formula & space group & system & method & workfunction [eV] \\
\hline
(001) Sc$_7$AsS$_5$ surface & Cmcm, #63 & terminated by a half layer of Sc, with S beneath & DFT (r2SCAN) & 3.06 \\